First-principles data

Within r²SCAN+rVV10, CaP4 (space group P41212) is found to have a formation energy per atom of -0.57 eV per atom.

NaAgCo2O4 (space group P-3m1) was studied in r²SCAN+U, where its formation energy per atom equals -1.23 eV per atom.

Within vdW-DF3-opt2, LiTe2 (space group I4/mmm) is found to have a formation energy per atom of -0.41 eV per atom.

Si16C15N (space group I-43m) was studied in r²SCAN, where its formation energy per atom equals -0.31 eV per atom.